Simulation summary

Crystal & System & Theory & Remark & Shortest Tl–X distance (X = any atom) [Å] \\
\hline
an extra Tl atom in amorphous Al2O3 & charge +3, mean over cells' lowest sites & r2SCAN & this method missed its lab check; a learned potential made the glass & 2.12 \\